crystal & case & theory & remark & Mo-C separation at the saddle point for the dissociating bond [angstrom] & ν‡ (magnitude of the imaginary frequency, fixed slab) [1/cm] & total net Bader charge of the adsorbed species in the TS geometry [e] & ΔE$_{ZPE}$‡ for the forward reaction [eV] \\
\hline
the reaction Mo(CH2CHCH2)Cp(CO)2* → Mo(CH2CHCH2)(CO)2* + (Cp)* on Mo(110) precovered with 4.6 H per nm² & 1.75 nm² cell & rev-vdW-DF2 & DFT didn't follow the whole path & 2.42 & 61 & -3.06 & -0.11 \\